First-principles data

Calculations on Be2CaP2 [P-3m1] with BEEF-vdW yield a computed band gap of 0.9 eV.
Calculations on Ca6Mg2N [Fm-3m] with PBEsol yield a computed band gap of 0.0 eV.